Simulation summary

The reaction O-Ta(NtBu)(NMe2)2* + H2O → O-Ta(NtBu)(NMe2)(OH)* + HNMe2 (co-reactant's ligand exchange; following O-H* + Ta(NtBu)(NMe2)3 → O-Ta(NtBu)(NMe2)2* + HNMe2; the grafted Ta is bonded to one O of the surface) on (101)-oriented alpha-cristobalite SiO2 with a silanol number of 4.9 OH/nm2 (all single silanols) (1.63 nm² cell) was studied in HSE06-D3(BJ)//r2SCAN+rVV10 (remark: not checked against measurements), where its pre-reaction adsorption energy (negative = energetically favorable) equals -0.61 eV, its E_rxn (non-interacting reactants to non-interacting products) equals -0.20 eV, its energy of the separated products relative to the separated reactants for the best site identified equals -0.35 eV, its net energy change for adsorption plus surface reaction, starting from separated reactants and excluding product desorption equals -0.70 eV and its desorption energy of the gas-phase product equals 0.50 eV. The reaction N-H* + SnMe4 → N-SnMe3* + CH4 (first ligand exchange) on β-Si3N4(0001) slab with 6.0 NH2 and 6.0 NH surface sites per nm² (1.50 nm² cell) was studied in rev-vdW-DF2//r2SCAN+rVV10 (remark: not checked against measurements), where its pre-reaction adsorption energy (negative = energetically favorable) equals -0.43 eV, its E_rxn (non-interacting reactants to non-interacting products) equals -0.60 eV, its net energy change for adsorption plus surface reaction, starting from separated reactants and excluding product desorption equals -0.75 eV and its desorption energy of the gas-phase product equals 0.15 eV.